Calculated properties

We ran DFT (r2SCAN) on Zr₂PbO₂ (I4/mmm) and found that its average net Bader charge per Pb atom is -1.32 e, its average net Bader charge per Zr atom is 2.04 e and its average net Bader charge per O atom is -1.37 e.

We ran DFT (r2SCAN) on Mg3Ni7B2 (R-3m) and found that its average net Bader charge per Mg atom is 1.60 e, its average net Bader charge per Ni atom is -0.61 e and its average net Bader charge per B atom is -0.26 e.

When ZnZrMg (P4mm) is calculated with DFT (r2SCAN), the average net Bader charge per Mg atom is 0.90 e, the average net Bader charge per Zr atom is 0.47 e and the average net Bader charge per Zn atom is -1.37 e.

When TmTi2Ga4 (I4/mmm) is calculated with DFT (r2SCAN), the average net Bader charge per Tm atom is 1.50 e, the average net Bader charge per Ti atom is 1.04 e and the average net Bader charge per Ga atom is -0.90 e.

When Al₃Au₄AgSr₂ (P4̄m2) is calculated with DFT (r2SCAN), the average net Bader charge per Sr atom is 1.44 e, the average net Bader charge per Ag atom is -0.18 e, the average net Bader charge per Au atom is -1.78 e and the average net Bader charge per Al atom is 1.48 e.

We ran r2SCAN+rVV10 on C₁₀H₁₀ClN₃O₂S (P1̄) and found that its average net Bader charge per C atom is 0.24 e, its average net Bader charge per H atom is 0.10 e, its average net Bader charge per O atom is -0.52 e, its average net Bader charge per N atom is -0.73 e, its average net Bader charge per S atom is 0.19 e and its average net Bader charge per Cl atom is -0.32 e.

When Sn₃AlPd₄La₂ (P4̄m2) is calculated with DFT (r2SCAN), the average net Bader charge per La atom is 1.59 e, the average net Bader charge per Pd atom is -1.18 e, the average net Bader charge per Al atom is 1.25 e and the average net Bader charge per Sn atom is 0.10 e.

When TbNaS₂ (R3̄m) is calculated with DFT (r2SCAN), the average net Bader charge per Na atom is 0.87 e, the average net Bader charge per Tb atom is 1.96 e and the average net Bader charge per S atom is -1.41 e.